When the gas-phase reaction SiEt(OMe)3 → SiH(OMe)3 + C2H4 is calculated with transition-state theory on CCSD(T)//PBE0-D3(BJ) (remark: not checked against measurements), the decadic logarithm of k∞ in s⁻¹ at a temperature of 200 °C is -26.9, the decadic logarithm of k∞ in s⁻¹ at a temperature of 300 °C is -20.0 and the decadic logarithm of k∞ in s⁻¹ at a temperature of 400 °C is -15.1. When the gas-phase reaction BCl2(NHtBu) → BCl2(NH2) + Me2C=CH2 is calculated with transition-state theory on ωB97M-V//PBE0-D3(BJ) (remark: not checked against measurements), the decadic logarithm of k∞ in s⁻¹ at a temperature of 200 °C is -18.3, the decadic logarithm of k∞ in s⁻¹ at a temperature of 300 °C is -12.5 and the decadic logarithm of k∞ in s⁻¹ at a temperature of 400 °C is -8.5. We ran transition-state theory on r2SCAN-D4//PBE0-D3(BJ) on the gas-phase reaction Si(OMe)3(OiPr) → Si(OH)(OMe)3 + propene (remark: not checked against measurements) and found that its decadic logarithm of k∞ in s⁻¹ at a temperature of 200 °C is -11.8, its decadic logarithm of k∞ in s⁻¹ at a temperature of 300 °C is -7.3 and its decadic logarithm of k∞ in s⁻¹ at a temperature of 400 °C is -4.2. We ran transition-state theory on CCSD(T)//PBE0-D3(BJ) on the gas-phase reaction B(iPr)Cl2 → BHCl2 + propene (remark: not checked against measurements) and found that its decadic logarithm of k∞ in s⁻¹ at a temperature of 200 °C is -7.3, its decadic logarithm of k∞ in s⁻¹ at a temperature of 300 °C is -3.8 and its decadic logarithm of k∞ in s⁻¹ at a temperature of 400 °C is -1.4.